First-principles data

HSE06 hybrid DFT run on strontium tin nitride (Sr4SnN4) [P-1] finished: theoretical least direct gap = 1.74 eV, theoretical band gap with spin-orbit coupling = 1.65 eV
r2SCAN meta-GGA run on Zr4CO [Pnc2] finished: theoretical band gap = 0.0 eV
r2SCAN meta-GGA run on uranium zirconium nitride (UZr3N4) [P2/c] finished: energy of formation = -1.8 eV per atom
r2SCAN meta-GGA run on barium selenate [I41/a] finished: bulk modulus = 66 GPa
r2SCAN+rVV10 run on ZrGe16Si15S48 [P1] finished: bulk modulus = 19 GPa
r2SCAN+rVV10 run on barium silver selenide (Ba2Ag2Se3) [R-3m] finished: density = 5.95 g/cm³, energy above competing phases = 16 meV/atom, cohesive energy = 4.10 eV/atom
r2SCAN meta-GGA run on GeSeS [I212121] finished: net moment = 0.0 μB per atom
r2SCAN meta-GGA run on intermetallic ZrAu3 [Pmmn], (011) face finished: work function = 4.9 eV
r2SCAN meta-GGA run on AgGe2As3 [Cc], (010) face (remark: perhaps lowered by a distortion) finished: surface energy = 0.6 J/m²
r2SCAN+rVV10 run on Mg2Ga2SeS4 [P-3m1] finished: bulk modulus = 46 GPa
DFT (PBEsol) run on intermetallic TiW2Re [Immm] finished: net moment = 0.0 μB per atom
r2SCAN meta-GGA run on vanadium cobalt arsenide (VCoAs) [Pnma] finished: elongation of the equilibrium shape = 1.05, flatness of the equilibrium shape = 1.1, share of the equilibrium shape on its main form of face = 28 %, mean surface energy of the equilibrium shape = 1.76 J/m², formation energy of a 5 nm particle = -0.264 eV per atom, sphericity of the equilibrium shape = 0.94
r2SCAN+rVV10 run on Cd2SnGeP4 [I-4] finished: density = 4.73 g/cm³, energy above competing phases = 4 meV/atom, cohesive energy = 3.20 eV/atom
r2SCAN+rVV10 run on AgMg2InSe4 [Pmn21], (010) surface finished: surface energy = 0.5 J/m²
r2SCAN meta-GGA run on YCo2GeC [Cmcm] finished: energy of formation = -0.4 eV per atom
HSE06+D3 run on CuCdGaS3 [C2221] finished: volume = 20 Å³ per atom